{"compound": "LaPbAlNbO6", "space_group": "No. 216", "method": "LDA", "electronic density of states near the Fermi level (within about 0.2 eV) [states/eV per atom]": 0.500}
{"compound": "TaCuAl2", "space_group": "I4/mmm", "system": "+3.38% shear strain between [100] and [001]", "method": "TPSS", "electronic density of states near the Fermi level (within about 0.2 eV) [states/eV per atom]": 1.104, "mean Fermi velocity ⟨vF⟩ [10⁵ m/s]": 2.731}
{"compound": "Mg6GaSb", "space_group": "No. 25", "system": "fixed Ag6GaSb cell", "method": "LDA", "electronic density of states near the Fermi level (within about 0.2 eV) [states/eV per atom]": 0.368}
{"compound": "LuLaCrGa6", "space_group": "No. 216", "method": "LDA", "electronic density of states near the Fermi level (within about 0.2 eV) [states/eV per atom]": 0.462, "spin polarization P close to the Fermi level [%]": 34.94, "maximum local spin moment [μB]": 2.386}
{"compound": "Lu2ScNb", "space_group": "No. 25", "method": "WC", "electronic density of states near the Fermi level (within about 0.2 eV) [states/eV per atom]": 1.151, "mean Fermi velocity ⟨vF⟩ [10⁵ m/s]": 2.363}
{"compound": "ordered Cd0.25Zn0.75", "space_group": "No. 25", "method": "PBE", "electronic density of states near the Fermi level (within about 0.2 eV) [states/eV per atom]": 0.268, "mean Fermi velocity ⟨vF⟩ [10⁵ m/s]": 11.06}
{"compound": "TaN", "space_group": "P63/mmc", "method": "PBE", "electronic density of states near the Fermi level (within about 0.2 eV) [states/eV per atom]": 0.225}
{"compound": "VWN2", "space_group": "No. 25", "method": "AM05", "electronic density of states near the Fermi level (within about 0.2 eV) [states/eV per atom]": 0.444, "mean Fermi velocity ⟨vF⟩ [10⁵ m/s]": 4.086}
{"compound": "In3BAs4", "space_group": "No. 160", "method": "r2SCAN+rVV10", "electronic density of states near the Fermi level (within about 0.2 eV) [states/eV per atom]": 0.046}
{"compound": "PtNiSi", "space_group": "No. 216", "system": "at p = 20 GPa", "method": "LDA", "electronic density of states near the Fermi level (within about 0.2 eV) [states/eV per atom]": 0.554, "mean Fermi velocity ⟨vF⟩ [10⁵ m/s]": 7.150}
{"compound": "SnHgSeTe", "space_group": "No. 25", "system": "+1.5% axial strain in the [010] direction", "method": "r²SCAN", "electronic density of states near the Fermi level (within about 0.2 eV) [states/eV per atom]": 0.186, "mean Fermi velocity ⟨vF⟩ [10⁵ m/s]": 7.066, "total energy per atom referenced to zero strain [meV per atom]": 1.565, "longitudinal stress in uniaxial tension (+) or compression (−) [GPa]": 1.223}
{"compound": "ZrAu2", "space_group": "No. 139", "method": "r²SCAN", "electronic density of states near the Fermi level (within about 0.2 eV) [states/eV per atom]": 0.522, "mean Fermi velocity ⟨vF⟩ [10⁵ m/s]": 2.546}
{"compound": "A15 Ti3Ir", "space_group": "Pm-3n", "system": "-3% biaxial strain in the (111) plane", "method": "PBEsol", "electronic density of states near the Fermi level (within about 0.2 eV) [states/eV per atom]": 1.204, "total energy per atom referenced to zero strain [meV per atom]": 14.25, "half-trace of the in-plane stress tensor (compression negative) [GPa]": -6.579}
{"compound": "TiSeTe", "space_group": "No. 164", "system": "(0001) in-plane biaxial strain of -1%", "method": "PBE+D3(BJ)", "electronic density of states near the Fermi level (within about 0.2 eV) [states/eV per atom]": 0.526, "total energy per atom referenced to zero strain [meV per atom]": 1.831, "half-trace of the in-plane stress tensor (compression negative) [GPa]": -0.867}
{"compound": "NaCl-type SnSb", "method": "PBEsol", "electronic density of states near the Fermi level (within about 0.2 eV) [states/eV per atom]": 0.443, "mean Fermi velocity ⟨vF⟩ [10⁵ m/s]": 13.60, "VRH shear modulus G [GPa]": 28.48, "Hill-averaged Young's modulus [GPa]": 73.66, "elastic stiffness coefficient c11 [GPa]": 142.3, "elastic stiffness coefficient c12 [GPa]": 18.01}
{"compound": "YMnCo", "space_group": "Imma", "system": "+2% biaxial strain in the (001) plane", "method": "PBEsol", "electronic density of states near the Fermi level (within about 0.2 eV) [states/eV per atom]": 1.019, "spin polarization P close to the Fermi level [%]": -4.13, "maximum local spin moment [μB]": 2.278, "total energy per atom referenced to zero strain [meV per atom]": 5.295, "half-trace of the in-plane stress tensor (compression negative) [GPa]": 2.824}